Calculated properties

The reaction SnH4(g) + H* → SnH3* + H2(g) (exchange with a surface group; the molecule's Sn atom gives one of its own H atoms to the leaving group, and takes the surface's) at a surface Si atom on H-passivated Si(111) (1.15 nm² cell) was studied in r2SCAN+rVV10 (remark: its k-points omit Γ, so the gap may be too wide), where its highest occupied orbital energy E$_{HOMO}$ of the unreacted slab (vacuum level at zero) equals -5.00 eV, its vacuum-referenced LUMO level of the slab prior to the reaction equals -3.74 eV, its vacuum-referenced highest occupied level of the reacted slab once any volatile product has desorbed equals -5.03 eV and its slab ε$_{LUMO}$ referenced to the vacuum level (after the step, any evolved gas removed) equals -3.77 eV.
the elementary step CH$_3$CH* → CH$_3$* + CH* on RuAl(110) with mixed Al/Ru termination was studied in optB88-vdW//rev-vdW-DF2 (remark: the same calculation in rev-vdW-DF2 missed its lab check), where its activation energy (E$_a$) relative to the adsorbed reactant state equals 0.96 eV.
A Zn atom (bonded to 4 O; 3.06 Å from the defect) at an O vacancy holding one H (charge -1; as H on metal; the missing O was bonded to 2 In and 2 Zn; nearest metals In at 1.4 Å, In at 2.3 Å, Zn at 2.4 Å, Zn at 3.1 Å and Zn at 3.1 Å) in amorphous In-Ga-Zn oxide (In:Ga:Zn = 2:1:3) was studied in r2SCAN (remark: such values missed their lab check; a learned potential made the glass; it may ionize in a larger cell; metals trap two of the electrons, and in HSE06 such forms are almost never as stable as charge +1), where its C_Q (e²qQ/h) of ⁶⁷Zn equals 12.8 MHz and its asymmetry η$_Q$ of the quadrupole coupling tensor equals 0.21.
Within rev-vdW-DF2, single-atom H adsorbate on the Ir(100) facet is found to have a shortest H–Ir bond length between adsorbate and surface of 1.80 Å.
The ($\mathrm{Sc_{Hf}}$–$\mathrm{Sc_{Hf}}$) defect complex in HZO (HfZrO$_4$) [Pc] (polar orthorhombic phase, Hf and Zr in alternate (001) planes, charge 0, atom: O with 1 O at 1.49 Å, 2 Sc at 2.19 to 2.26 Å and 1 Zr at 2.36 Å, 2.2 Å from the defect) was studied in PBEsol ΔSCF on r2SCAN geometries (remark: such values missed their lab check), where its O 1s binding energy shift with respect to the corresponding site in the pristine bulk equals 2.43 eV and its O 1s core-level binding energy shift relative to the average over O sites in the perfect crystal equals 2.20 eV.
The band of the bend of OH bonded to Ru and Si (mixed with the Si-O stretch of O bonded to Ru and Si; one mode per cell) at the reacting site after the step O-Ru(EtCp)* + N2H4 → O-Ru(NHNH2)* + EtCpH (earlier: Ru(EtCp)(dmpd) binds at O-H and loses dmpd as Hdmpd; dmpd = 2,4-dimethylpentadienyl) on Q³ α-cristobalite SiO$_2$(101) surface (4.9 SiOH nm⁻²) (1.6 nm² cell) was studied in rev-vdW-DF2 (remark: not checked against measurements; the product may have lower forms), where its infrared intensity I$_⊥$ (per cell, field perpendicular to the surface plane) equals 44 km/mol.
Within r2SCAN ΔSCF on r2SCAN+rVV10 geometries, a Pt atom (in C8H13Pt; bonded to 3 C, and to 4 Ta of the surface) of reacted Pt(MeCp)Me3 (split into C8H13Pt (on Ta) and CH3 (on Ta)) on clean Ta(110) surface (coverage 0.81 per nm²) (remark: not checked against measurements; other products may be lower; less sure for a transition metal in a compound) is found to have a core-level Pt 4f7/2 binding-energy shift (relative to Pt bonded to 8 C in gaseous Pt(MeCp)Me3, after adding the adsorbate-free surface's work function) of -1.64 eV, an initial-state part of the Pt 4f7/2 shift (relative to Pt bonded to 8 C in gaseous Pt(MeCp)Me3, after adding the adsorbate-free surface's work function) of 1.13 eV and a final-state (screening) part of the Pt 4f7/2 shift (relative to Pt bonded to 8 C in gaseous Pt(MeCp)Me3, after adding the adsorbate-free surface's work function) of -2.77 eV.
a single Mn adatom on bare WC(0001), ending in W was studied in rev-vdW-DF2 (remark: the same calculation in r2SCAN+rVV10 missed its lab check on barriers; functionals disagree on its spin), where its E$_a$ for hopping along the fast-diffusion direction equals 0.204 eV.
D1a WNi$_4$ (averaged over orientations, single crystal with fully diffuse surfaces) was studied in r2SCAN + spin-orbit coupling + a Boltzmann size-effect model (remark: not checked against measurements; its bulk resistivity comes from a calculation that missed its lab check), where its 295 K resistivity of a 5 nm-thick film equals 45.3 uOhm cm, its 295 K resistivity of a 10 nm-thick film equals 38.0 uOhm cm, its 295 K resistivity of a 20 nm-thick film equals 34.3 uOhm cm and its 295 K resistivity of a 50 nm-thick film equals 32.2 uOhm cm.
Within CCSD(T)//ωB97X-D3(BJ), the gas-phase dissociation CoCp(C2H4) → Co(C2H4) + Cp (remark: not checked against measurements; spin-contaminated; a ground state's spin is unsure) is found to have a 0 K bond dissociation energy of 4.31 eV.
the gas-phase silylation Rh(acac)(COD) + SiH$_2$Cl$_2$ → Rh(SiHCl$_2$)(COD) + Hacac (Hacac: acetylacetone (enol), acac: acetylacetonate, cod: 1,5-cyclooctadiene) was studied in PBE0-D3(BJ)//ωB97X-D3(BJ) (remark: not checked against measurements), where its relative enthalpy ΔH of the singlet TS in step 2 of 2 at 298 K (separated reactants as zero) equals 58.0 kJ mol⁻¹.
Within r2SCAN ΔSCF on r2SCAN+rVV10 geometries, a Zr atom (in C4H13N2OZr; bonded to O and 2 N, and to 2 O of the surface) of the adsorbed product of the step O-Zr(NMe2)3* + H2O → O-Zr(NMe2)2(OH)* + HNMe2 (earlier: Zr(NMe2)4 binds at O-H and loses NMe2 as HNMe2) on am-InGaZnO$_4$ with a surface OH concentration of 6.9 per nm² (coverage 0.86 per nm²) (remark: its lab check passed, but had no case like this; one small patch, and a learned potential made the glass; the surface is metastable, as it has a lower form; its calibration, in a metal, may not carry over; the product may have lower forms; less sure for a transition metal in a compound) is found to have a BE(Zr 3d5/2) relative to E$_{vac}$ of the surface prior to adsorption (single-line experimental calibration) of 185.91 eV.
Within HSE06 on r2SCAN geometries, an In atom (neighbours O at 2.14, 2.17, 2.24, 2.25 and 2.40 Å; H at 1.72 Å; nearest metal Ga at 3.11 Å; 1.72 Å from the defect) at interstitial H (charge -1; as H on metal; nearest metals In at 1.7 Å, Ga at 2.3 Å, Ga at 2.7 Å, Ga at 2.9 Å and Ga at 3.0 Å) in amorphous ternary oxide containing indium and gallium in a mole ratio of 1 to 5 (remark: such values missed their lab check, which had only other elements; a learned potential made the glass; usually not the lowest form at this charge; includes a lasting rearrangement of the glass) is found to have a ¹¹⁵In quadrupolar coupling constant C_Q of -429 MHz and an asymmetry η$_Q$ of the quadrupole coupling tensor of 0.67.
the decomposition of Rh(CH$_2$CHCH$_2$)(CO)$_2$* to Rh(CH$_2$CHCH$_2$)(CO)* + CO* on the (110) face of RhAl terminated by both aluminum and rhodium and carrying 15.8 Al adatoms per square nanometer (1.01 nm² cell) was studied in harmonic transition-state theory on optB88-vdW//rev-vdW-DF2 (remark: the same calculation in rev-vdW-DF2 missed its lab check on clean surfaces' barriers; the surface itself rearranges; may be too fast, as any rise to the separated fragments isn't counted), where its log10(k$_1$/s⁻¹), forward step, T = 200 °C equals 6.8, its log10(k$_1$/s⁻¹), forward step, T = 300 °C equals 7.8, its log10(k$_1$/s⁻¹), forward step, T = 400 °C equals 8.5 and its log10 of the reaction probability per incident gas molecule at 300 °C equals 0.0.
Within RPBE//r2SCAN+rVV10, the reaction H(surface) + 1/2 Br2(g) → Br(surface) + 1/2 H2(g) on 4H-SiC(000$\bar{1}$):H (1 ML H on the top C layer) after substitution of 3.1 H nm⁻² by Br (0.98 nm² cell) (remark: r2SCAN+rVV10 missed its lab check on metals; on the hexagonally stacked one of this polytype's two terraces) is found to have an average ΔE of reaction over the coverage range from zero to the present coverage of 0.38 eV.
an isolated Au adatom at the A step of stepped Ti(0001) (square microfacet) was studied in RPBE (remark: the same calculation in r2SCAN+rVV10 missed its lab check on barriers), where its diffusion barrier for hops on the terrace above the step equals 0.109 eV, its diffusion barrier for hopping along the lower step edge equals 0.260 eV, its energy barrier for an adatom at the upper step edge to hop down to the lower terrace equals 0.394 eV, its excess energy of the hop-down transition state over the terrace-hop transition state equals 0.374 eV, its exchange barrier for interlayer transport down the step, measured from the upper-edge site equals 0.502 eV and its Ehrlich–Schwoebel barrier for exchange (step-descent saddle energy minus terrace saddle energy) equals 0.481 eV.
Within r2SCAN, the Ia-3 phase of In$_2$O$_3$ with manganese incorporated at 3.12% of its indium sites (9.5×10²⁰ dopants per cm³) (periodic array of neutral dopants, site beside 6 O, at the undoped r2SCAN lattice, site symmetry 2, no spin-orbit coupling) (remark: not checked against measurements; another form is close in energy, and other methods may prefer it) is found to have a calculated mean energy of the lowest majority-channel Mn d in-gap level relative to the valence band top of 0.15 eV, a calculated bottom of the lowest majority-spin Mn d level in the gap (above the valence band edge) of 0.11 eV, a calculated maximum energy of the lowest majority-spin Mn d band in the gap relative to the valence band maximum of 0.21 eV, an occupation of the lowest Mn d gap level in the majority-spin channel of 100 % and a share on Mn of the lowest majority-spin Mn d level in the gap of 35 %.
Within r2SCAN+rVV10, Pca2₁ ZrO$_2$ with 6.25% Mg on cation sites, compensated by vacancies on 3.12% of O sites ((111) film at 0% biaxial strain, one quasi-random Zr30Mg2O62 cell) is found to have a mean Bader charge on O atoms of -1.35 e.
Within r2SCAN+rVV10, the reaction O-Sn(iPr)(NMe2)2* + H2O → O-Sn(iPr)(NMe2)(OH)* + HNMe2 (co-reactant's ligand exchange; following O-H* + Sn(iPr)(NMe2)3 → O-Sn(iPr)(NMe2)2* + HNMe2; the grafted Sn is bonded to one O and one OH of the surface) on hydroxylated ZnO (wurtzite) (0001), 5.6 bridging OH/nm^2 (1.08 nm² cell) (remark: the polar slab has an unscreened field) is found to have a ZPE correction to the activation barrier, relative to the adsorbed state of -0.11 eV, a ΔE$_{ZPE}$ of the TS with respect to the separated reactants of 0.02 eV, a ΔZPE_ads before reaction of 0.13 eV and a ZPE contribution to the overall reaction energy, with reactants and products both at infinite separation of 0.12 eV.
Phosphorus trapped by the silicon vacancy in molybdenum disilicide (MoSi$_2$) [I4/mmm] (P next to 5 Mo and 9 Si) was studied in r2SCAN, where its net Bader charge of phosphorus equals -0.74 e and its QTAIM atomic basin volume of P equals 14.6 Å3.
Within rev-vdW-DF2, Ru(CH2CHCHCH2)(PhEt) adsorbed on Ru(10-15) precovered with 11.8 H per nm² (1.69 nm² cell, PhEt: ethylbenzene) (remark: an adsorbate's ring lies on the surface, and has nearly left its metal) is found to have a shortest adsorbate-surface Ru-Ru bond length of 2.55 Å, a shortest C–Ru bond length between adsorbate and surface of 2.18 Å, a longest C–C bond in the adsorbed species of 1.53 Å, a maximum Ru-C bond length within the adsorbate of 2.29 Å and a ruthenium–hydrogen bond length in the adsorbate of 2.01 Å.
the second intermediate in the aqueous cleavage of the Si-Ge bond of Si(GeH3)(OH)2-GeH3 (a cluster model of SiGe) by water (4 further explicit waters, in pure water, associative path; at this point: with the bond broken and a new group on the center) was studied in B3LYP-D4/C-PCM, where its length of the Si–Ge bond to the leaving group equals 4.300 Å.
the aqueous oxidation of the Ge-Si bond of GeH(GeH3)(SiH3)-SiH3 (a cluster model of SiGe) by H2O2 (3 further explicit waters, etchant at 1 mol/L, an alternative to the lowest path found, multistep oxidation) was studied in LC-ωPBE-D3(BJ)/SMD//B3LYP-D4 (remark: this method missed its lab check; ωB97M-V's barriers for Ge and SiGe are far above those from measured etch rates), where its effective activation Gibbs energy at 25 °C (maximum rise above the lowest preceding minimum, reactants included) equals 153.9 kJ mol⁻¹.
Within rev-vdW-DF2, HBr adsorbed on the Br-precovered (8.6 nm⁻²), Al/Sc-terminated Al$_3$Sc(111) surface (1.16 nm² cell) is found to have a net Bader charge of the adsorbate of -0.02 e, a work function change upon adsorption, ΔΦ of 0.22 eV and a largest harmonic frequency of the adsorbed species of 2405 cm-1.
A C atom (in C12H29N3Ta; bonded to 2 H, N and C; one of 4 alike) of the adsorbed product of the step N-H* + Ta(NtBu)(NEt2)3 → N-Ta(NtBu)(NEt2)2* + HNEt2 on (0001) face of beta-Si$_3$N$_4$ bearing 6.0 NH$_2$ and 6.0 NH species per square nanometre (coverage 0.67 per nm²) was studied in r2SCAN ΔSCF on r2SCAN+rVV10 geometries (remark: its lab check passed, but had no case like this; the product may have lower forms), where its BE(C 1s) relative to E$_{vac}$ of the surface prior to adsorption (single-line experimental calibration) equals 290.00 eV.
Within LAK on r2SCAN geometries, an O atom (bonded to 3 In and 1 Zn; 3.02 Å from the defect) at an O vacancy holding one H (charge +1; as H on metal; the missing O was bonded to 2 In and 1 Ga; nearest metals Ga at 1.8 Å, In at 2.1 Å, In at 2.6 Å, In at 3.2 Å and In at 3.7 Å) in amorphous In-Ga-Zn oxide (In:Ga:Zn = 3:1:1) (remark: such values missed their lab check; a learned potential made the glass) is found to have a ¹⁷O quadrupole coupling C_Q (eQV_zz/h) of -3.72 MHz.
Within r2SCAN, the substitutional Cu-Cl pair (both on Mo sites) in molybdenum (Mo) [Im$\bar{3}$m] (108-site supercell) (remark: this method missed its lab check on indium's pairs in Cu and Ag) is found to have a binding energy of the lowest-energy configuration found (positive = attractive) of 0.413 eV.
Within PBEsol on r2SCAN geometries, In_Zr substitutional defect in amorphous Cu$_{50}$Zr$_{50}$ (mean over sites) (remark: not checked against measurements; a learned potential made the glass; only 1 site gave a value; sites were chosen for an easy hop of the host's atom) is found to have an E$_b$(solute–V_Zr), neighbouring pair, positive for attraction of -0.06 eV and a hopping barrier to a neighbouring vacant Zr site of 0.46 eV.
Zr substituting for B at the (111) coherent twin boundary in boron arsenide (BAs) [F$\bar{4}$3m] (a rotation twin, charge +1) was studied in r2SCAN (VASP) (remark: not checked against measurements; uncertain by about 0.005 eV from the potential step across the fault), where its dopant segregation energy at the site closest to the fault plane, taken from the side of the polar fault with the lower dopant energy, negative values meaning segregation is favored equals 0.195 eV and its dopant segregation energy at the most favorable site near the fault, taken from the side of the polar fault with the lower dopant energy, negative values meaning segregation is favored equals -0.095 eV.
Within HSE06 on r2SCAN geometries, a hydroxyl's O at interstitial H (charge +1) in amorphous ternary oxide containing indium and gallium in a mole ratio of 3 to 1 (remark: such values missed their lab check; a learned potential made the glass; some sites aren't minima in HSE06; some sites include a lasting rearrangement of the glass) is found to have a ¹⁷O NMR quadrupolar coupling magnitude abs(C_Q), averaged over 33 sites of 5.31 MHz, a minimum absolute nuclear quadrupole coupling constant C_Q of oxygen-17 among 33 sites of 3.56 MHz, a 33-site maximum of the magnitude of C_Q = eQV_zz/h for O-17 of 6.86 MHz, a spread (1 s.d.) in the absolute value of the nuclear quadrupole coupling constant C_Q of ¹⁷O among 33 sites of 0.92 MHz, an average magnitude of C_Q = e²qQ/h for ¹⁷O over the 9 sites with a bonding environment of 2 In and 1 Ga of 5.17 MHz and a mean abs(C_Q) of ¹⁷O over 17 sites coordinated by 3 In of 5.10 MHz.
$\mathrm{Be_{Ga}}$ in monoclinic gallium oxide (charge 0, spin 1/2, on the Ga site with 4 O at a mean 1.84 Å, about Cs symmetry, nucleus: Ga with 6 O at 1.94 to 2.09 Å, 4.19 Å from the atom with the most spin, mean of 2 alike) was studied in PBEsol on HSE06 geometries (remark: the isotropic part lacks core polarization), where its gallium-69 contact hyperfine constant equals -8.25 MHz and its ⁶⁹Ga anisotropic hyperfine parameter b (A∥ = a + 2b) equals 0.20 MHz.
Within r2SCAN with semicore states, an O atom (bonded to 2 In and 1 Ga at 1.84 to 2.13 Å) (the lower in coupling of 2 such) in amorphous ternary oxide containing indium and gallium in a mole ratio of 1 to 2 (defect-free, quenched sample 8) (remark: such values missed their lab check; a learned potential made the glass) is found to have a ¹⁷O quadrupole coupling C_Q (eQV_zz/h) of 5.51 MHz.